formula  method  energy at the step's foot relative to the terrace [eV]
isolated Cr adatom at the A step of stepped Pt(111) (square microfacet)  PBEsol  -1.108